| compound | case | functional | remark | result |
|---|---|---|---|---|
| amorphous indium gallium oxide with an atomic In:Ga ratio of 1:1 | Ga atom (bonded to 5 O at 1.88 to 1.97 Å), defect-free, melt-quenched sample 7 | HSE06 on r²SCAN geometries | such values missed their lab check; a learned potential made the glass | nuclear quadrupole coupling constant C_Q of ⁷¹Ga 13.2 MHz |
| NiF2(110) | reaction Ni* + 2 F* + CH3OH(g) → Ni vacancy + NiF(OCH3)(g) + HF(g) at a top Ni atom (originally bonded to 5 F), 1.20 nm² slab cell | rev-vdW-DF2//r²SCAN+rVV10 | r2SCAN+rVV10 missed its lab check on which materials etch | net reaction energy per atom removed 3.91 eV |
| initially bare Si0.5Ge0.5(100)-p(2×2) with buckled dimers after adsorption of 19.6 O per nm² | reaction H2O(g) → O(surface) + H2(g), 1.23 nm² slab cell | HSE06//r²SCAN+rVV10 | r2SCAN+rVV10 missed its lab check on metals; a rebuilt layer, which a real surface needn't reach; one random arrangement of the alloy | integral reaction energy at this coverage, averaged from zero coverage -1.28 eV |
| (101) α-cristobalite SiO2 bearing 4.9 NH2 groups per nm² | etch step (*O)Si(OH)3 + H2O(g) → *OH + Si(OH)4(g) (H2O breaking the last Si-O back bond; once the site has reacted with 2 H2O), A_cell = 1.63 nm² | HSE06-D3(BJ)//r²SCAN+rVV10 | not checked against measurements; the surface is metastable, as it has a lower form | binding energy of the reactant to the surface (negative if bound) -0.66 eV; energy of reaction for infinitely separated reactants and products 0.70 eV; reaction energy ΔEr (free reactants to adsorbed products, desorption excluded) -0.62 eV; desorption energy E_des of the volatile product 1.32 eV |
| zircon-type ZrSiO4 | boron at an interstitial site | r²SCAN with HSE06 band edges | a lower state may be missing | maximum stable charge state 3 e; lower end of the stable charge-state range -3 e |
| CH3CCH3 adsorbed on Al-terminated Ni2Al3(10-11) | - | rev-vdW-DF2 | - | minimum bond length from adsorbed-species carbon to surface aluminum 2.06 angstrom; intra-adsorbate C–H bond length 1.11 angstrom; C–C bond length in the adsorbate 1.53 angstrom |
| GaAlAs2 (P-4m2) doped with sulfur to 6.8×10²⁰ cm⁻³ (3.12% of the arsenic sites) | chemically ordered alloy, periodic neutral impurities, r2SCAN lattice of the undoped host, spin-orbit coupling neglected | LAK on r²SCAN geometries | the same calculation in HSE06 missed its lab check | rigid-band blue shift of the absorption edge of the undoped host at the same electron density 0.254 eV; electron effective mass from the plasma frequency (undoped host, rigid bands, same n) 0.354 m_0; unscreened Drude plasma frequency of the pure host with equivalent rigid-band electron doping 1.63 eV |
| Ni(CH2CHCH2)2 adsorbed on Ni-terminated δ-Ni2Si(100) (axes b < a < c) precovered with 2.9 N(CH3)2 per nm² | slab cell with a surface area of 1.05 nm² | r²SCAN+rVV10//rev-vdW-DF2 | the same calculation in rev-vdW-DF2 missed its lab check on clean surfaces; the layer rearranges into a higher form than its reference, and a lower one may exist; an adsorbed state may be short-lived; it binds differently on the clean surface | change in E_ads with respect to the pristine surface (positive = less strongly bound) 1.59 eV |
| rhenium at the coincidence-lattice interface between the (110) face of Mo and the (0001) face of Ti | 1 solute per 1.05 nm², 15:14 surface unit cell match, twist angle 0.4°, Ti strain 1.4% and -0.6% | RPBE | not checked against measurements; an idealized interface, with no sites tried inside the Ti; the partner has distorted; a lower, rearranged form isn't counted; may depend strongly on the coverage | E_seg at the most favorable segregation site, relative to a substitutional site in bulk Mo (negative if bound) -1.25 eV |
| HCOOH on the (111) face of iridium precovered by N,N′-dimethylacetamidinate at 2.5 per nm² | 1.61 nm² cell, Me-amd: N,N'-dimethylacetamidinate | optB88-vdW//rev-vdW-DF2 | the same calculation in rev-vdW-DF2 missed its lab check on clean surfaces | adsorption energy E_ads (negative = bound) -0.96 eV |
| amorphous In-Ga-Zn oxide (In:Ga:Zn = 1:3:2) | O atom (bonded to 1 Ga and 2 Zn; 3.27 Å from the defect) at an O vacancy with one H 2.1 Å away (charge -1; as H on metal; the missing O was bonded to 1 In, 1 Ga and 1 Zn; the metals nearest to the vacant site are Zn at 1.5 Å, Ga at 1.6 Å, In at 2.4 Å, Ga at 3.1 Å and Zn at 3.3 Å) | r²SCAN | such values missed their lab check; a learned potential made the glass; the structure isn't a minimum in HSE06; metals trap two of the electrons, and in HSE06 such forms are almost never as stable as charge +1; the sign means little, as η is near 1 | C_Q(¹⁷O) -3.52 MHz; electric-field-gradient (EFG) asymmetry η 1 |
| rutile-structured SnO2 (110) surface without adsorbates | etch step ClF3(g) → ClF2 (on 1 O) + F (on 1 Sn) (ClF3 breaking its Cl-F bond), A_cell = 1.29 nm² | RPBE//r²SCAN+rVV10 | not checked against measurements; sensitive to the slab's thickness | binding energy of the reactant to the surface (negative if bound) -0.17 eV; product energy relative to the separated reactants -1.33 eV |
| monoclinic ZrO2(-111) hydroxylated to 4.5 bridged OH groups/nm² | C atom (bonded to 3 C and Ru; one of 2 alike) of intact adsorbed Ru(EtCp)2, 0.75 nm⁻² coverage | r²SCAN on r²SCAN+rVV10 geometries | - | ground-state QTAIM charge of C -0.12 e; Bader atomic charge q(C) in the core-hole final state, hole charge counted -1.19 e; extra electrons in the adsorbate's Bader volumes with the core hole relative to the ground state (overestimate of charge transfer) 0.07 |
| amorphous silicon oxycarbide with 9% C and no H (modelled as Si42C10O64) | reaction Si-C + CH3OH → Si-OCH3 + H-C of one molecule with one Si-C bond, at one 1.93 Å bond picked as typical, with the attacked Si bonded to 2 O and 2 C, and the leaving C to 4 Si at angles of 109°, 113° and 117° to the bond | r²SCAN+rVV10 | this method missed its lab check on reaction energies; the glass is a bond-switching model; other bonds change too | overall reaction energy from the free gas molecule and guest-free glass to the product (negative if downhill) -0.46 eV |
| Rh(111) (clean) | band of the symmetric Rh-N stretch of NH2 bonded to two Rh (2 modes per cell) at the reacting site after the step N2H4 → NH2* + NH2* (N2H4 dissociates at its N-N bond), 1.0 nm² per periodic cell | rev-vdW-DF2 | such values missed their lab check in r2SCAN+rVV10; the product may have lower forms | intensity-weighted average harmonic wavenumber 500 cm-1 |
| polar orthorhombic (Pca21) ZrO2 with Al on 3.12% of the cation sites and Cl on 1.56% of the anion sites | stress-free, one quasi-random Zr31AlO63Cl cell, lowest unconstrained path found for polarization reversal in 32 formula units | LDA | not checked against measurements | polarisation switching barrier 32.5 meV per formula unit |